Task: estimate the transition-state theory on HSE06-D3(BJ)//r2SCAN+rVV10 with a ωB97M-V cluster correction result for the etch step Cl2(g) → Cl (held as an anion, near the surface but with no covalent bond to it) + Cl (on the site's own Si and its neighbour Si), with the surface's Si-Si parted (the first reaction of Cl2 near the Si-Si back bond of (*Si)2(*SiCl)SiCl) on Si(100)-(2×1) passivated with one Cl per dimer atom (two per dimer) (1.18 nm² supercell) (remark: r2SCAN+rVV10 missed its lab check on barriers; another bond may react more easily).
Answer: log10(rate/s⁻¹) per free site, from the gas at 1 Torr and 25 °C -11.8, log10(rate/s⁻¹) per free site, from the gas at 1 Torr and 250 °C -5.7, log10(rate/s⁻¹) per free site, from the gas at 1 Torr and 600 °C -2.3, log10 k_ads→TS (s⁻¹) at 25 °C, adsorbed state as reactant -4.9 and log10 k_ads→TS (s⁻¹) at 250 °C, adsorbed state as reactant 2.1